DFT results

Crystal & Space group & Method & Remark & Enthalpy of formation [eV per atom] \\
\hline
Ag3I2Br & #187 & PET-OMAD-S (machine-learned potential) & - & -0.25 \\
InPbSe & R-3m & LDA & doubtful: it relaxed to a cell whose proportions differ from the given one's by over 8% & -0.17 \\